Calculated properties

DFT-HSE06 predicts that Pd$_2$PtAl$_3$ in P4/mmm, no. 123 has a bulk modulus of 176 GPa.

SOGGA predicts that MgLa$_2$Y in P4mm, no. 99 has a bulk modulus of 33 GPa.

PET-OMat-S (machine-learned potential) gives HfGaSi in Imma, no. 74 a bulk modulus of 112 GPa.

SevenNet-l3i5 (machine-learned potential) predicts that W$_4$Cr in I4/m, no. 87 has a bulk modulus of 270 GPa.

PET-MAD-S 1.6 (machine-learned potential) predicts that calcium silicofluoride (CaSiF6) in R-3 has a bulk modulus of 14 GPa.

DFT-PBEsol predicts that CaHfN$_2$ in I$\bar{4}$2d, no. 122 has a bulk modulus of 84 GPa.

PET-OMat-S (machine-learned potential) gives TiBiTe2 in P-6m2 a bulk modulus of 46 GPa.

DFT-HSE06 gives YHfN$_2$ in R$\bar{3}$m, no. 166 a bulk modulus of 226 GPa.

GFN1-xTB (tight binding) gives ScInGaAl$_3$P$_6$ in P3, no. 143 a bulk modulus of 67 GPa.

DFT-PBEsol gives ScInN$_2$ in P3m1, no. 156 a bulk modulus of 139 GPa.

MACE-MPA-0 (machine-learned potential) gives Sr$_2$BiTaO$_6$ in C2/m, no. 12 a bulk modulus of 125 GPa.

PET-OMat-S (machine-learned potential) gives ScInPbCl6 in P312 a bulk modulus of 14 GPa.

DFT-HSE06 predicts that Z-phase TaCrN in P4/nmm, no. 129 has a bulk modulus of 334 GPa.

DFT-HSE06 predicts that PdNiSi in P4/nmm, no. 129 has a bulk modulus of 203 GPa.

rVV10 predicts that TiSn$_3$Te$_4$S$_4$ in P2/m, no. 10 has a bulk modulus of 31 GPa.

PET-OMAD-S (machine-learned potential) gives Rb$_3$AuCl$_2$ in Immm, no. 71 a bulk modulus of 13 GPa.